PBEsol ΔSCF on r²SCAN+rVV10 geometries gives a surface O atom (bonded to Si, and to Si of the adsorbate; 0.1 Å below the adsorbate-free surface's top heavy atom; one of 2 alike) beside the adsorbed product of the step O-H* + O-SiH2Cl* → (O)2SiH2* + HCl (earlier: SiH2Cl2 binds at O-H and loses Cl as HCl) on OH- and H-passivated Si(100)-2×1 (one of each per dimer, OH lining one side of the row and H the other) (coverage 0.85 per nm²) (remark: its lab check passed, but had no case like this; the surface is metastable, as it has a lower form; the product may have lower forms) a BE(O 1s) relative to E_vac of the surface prior to adsorption (single-line experimental calibration) of 536.04 eV. PBEsol gives the band of the W-F stretch of F bonded to W (the lower in wavenumber of 2 such; one mode per cell) at the reacting site after the step O-H* + O-WF5* → (O)2WF4* + HF (earlier: WF6 binds at O-H and loses F as HF) on amorphous InGaZnO4 with 6.9 OH per nm² (1.2 nm² cell) (remark: not checked against measurements; one small patch, and a learned potential made the glass; the product may have lower forms; rough, from few k-points) an infrared intensity per cell, sum of the two in-plane polarizations of 410 km/mol. HSE06 on r²SCAN geometries predicts that a Zn atom (bonded to 4 O; 3.66 Å from the defect) at interstitial H (charge -1; as H on metal; nearest metals Zn at 1.6 Å, In at 1.9 Å, Zn at 2.2 Å, Zn at 3.1 Å and In at 3.2 Å) in amorphous In-Zn-O with In:Zn = 1:5 (remark: such values missed their lab check; a learned potential made the glass; usually not the lowest form at this charge; includes a lasting rearrangement of the glass) has a ⁶⁷Zn quadrupole coupling constant (C_Q) of 25.5 MHz. PBE0-D3(BJ) on r²SCAN+rVV10 geometries gives the reaction In-O + H2 → In-H + H-O of one molecule with one In-O bond in glassy In2O3 (at one 2.23 Å bond picked as typical, with the attacked In bonded to 6 O, and the leaving O to 4 In at angles of 101°, 103° and 114° to the bond) (remark: barely checked against measurements; a learned potential made the glass; other bonds change too; probably about 0.2 eV too low, to judge by coupled cluster on molecules; the search is unsure in glasses with a metal; reducing the cations instead may be far more favourable) a reaction barrier measured from the molecule's most stable state beside the bond of 0.58 eV. harmonic transition-state theory on r²SCAN+rVV10//rev-vdW-DF2 gives the reaction of adsorbed SiH4 with adsorbed Cl to give adsorbed SiH3 and adsorbed HCl on Mo(321) pre-covered with 7.2 Cl atoms per nm² (1.11 nm² cell) (remark: the same calculation in rev-vdW-DF2 missed its lab check on clean surfaces' barriers; the barrier may be far too high, as the path may not begin at the reactant's lowest pose; the layer rearranges into a higher form than its reference, and a lower one may exist; the path's real top is probably higher; a lower path, on which other bonds change too, may exist; only an estimate, as no saddle converged) a base-10 logarithm of the per-site reverse rate constant in s⁻¹ at 300 °C and unit coverages of -11.8. PBEsol ΔSCF on r²SCAN+rVV10 geometries predicts that an O atom (bonded to H and C, and to Ru of the surface) of intact adsorbed phenol on pristine RuAl(110) (coverage 1.00 per nm²) (remark: its lab check passed, but had no case like this) has a BE(O 1s) relative to the Fermi edge with single-line experimental calibration of 533.47 eV. PBEsol on HSE06 geometries gives the v_Ge-In_Ge complex in germanium (at the measured lattice, charge 0, spin 1/2, about C2h symmetry, nucleus: Ge with 4 Ge at 2.44 to 2.45 Å, 4.13 Å from the atom with the most spin, mean of 4 alike) (remark: probably depends on the cell's size; sensitive to the k-mesh) a Voronoi atomic spin population ρ of 0.011 electrons. HSE06 gives a defect pair of vanadium on the Si site and S on the C site in 4H-silicon carbide (space group P63mc, hexagonal) (4H polytype, charge 0, spin 3/2, on the quasi-cubic site of C and the quasi-cubic site of Si, about Cs symmetry, nucleus: Si with 4 C at 1.82 to 1.91 Å, 3.14 Å from the atom with the most spin, mean of 2 alike) (remark: the isotropic part lacks core polarization) a ²⁹Si principal hyperfine coupling constant (smallest in magnitude) of -24.9 MHz, a ²⁹Si hyperfine parameter A2 (principal values ordered by magnitude) of -25.1 MHz and a largest-magnitude principal value of the ²⁹Si hyperfine tensor of -27.4 MHz. HSE06 predicts that interstitial O near the a-HfO2/a-In2O3 interface (6.8 Å into the amorphous In2O3 from interface 1, bonded to 1 In + 2 O at charge +2, bonded to 4 In at charge -2, Fermi level at the VBM of amorphous In2O3, against O2 molecules) (remark: one site in one model; includes a wider rearrangement of the stack; the defect moves or rebonds away from this site; not converged with the cell's size; its depth differs with its charge; not checked against measurements) has an E^f (q = -1) of 3.76 eV. DD-PBE0 on HSE06 geometries gives the Be_Ga defect in monoclinic gallium(III) oxide (charge 0, spin 1/2, on the Ga site with 4 O at a mean 1.84 Å, about Cs symmetry, nucleus: Ga with 4 O at 1.83 to 1.88 Å, 4.38 Å from the atom with the most spin) (remark: the isotropic part lacks core polarization) an isotropic hf interaction constant a of ⁶⁹Ga of -2.50 MHz and a ⁶⁹Ga anisotropic hyperfine parameter b (A∥ = a + 2b) of 0.20 MHz. harmonic transition-state theory on optB88-vdW//rev-vdW-DF2 gives the transfer of one iodine atom from ScI3* to the surface, leaving ScI2*, on Al/Sc-terminated Al3Sc(111) with Sc preadsorbed at an areal density of 10.3 nm⁻² (1.16 nm² cell) (remark: the same calculation in rev-vdW-DF2 missed its lab check on clean surfaces' barriers; an adsorbed state may be short-lived; it may split as it lands; the saddle has no imaginary mode on a rigid slab; may be too fast, as any rise to the separated fragments isn't counted) a log10 of the forward rate constant in s⁻¹ at 200 °C of 11.2, a log10 of the forward rate constant in s⁻¹ at 300 °C of 11.5 and a log10 of the forward rate constant in s⁻¹ at 400 °C of 11.7. LAK ΔSCF on r²SCAN geometries predicts that a Ga atom (with a share of the trapped electrons; neighbours O at 1.83, 1.86 and 1.94 Å; nearest metal Ga at 2.39 Å; 1.69 Å from the defect) at an O vacancy (charge 0; the missing O was bonded to 2 Ga and 1 Zn; nearest metals Ga at 1.7 Å, Ga at 1.7 Å, Zn at 2.8 Å, Ga at 3.2 Å and Ga at 3.3 Å) in amorphous In-Ga-Zn oxide (In:Ga:Zn = 1:3:2) (remark: not checked against measurements; a learned potential made the glass) has a ΔBE(Ga 2p) relative to the Ga mean in the defect-free film of -0.32 eV.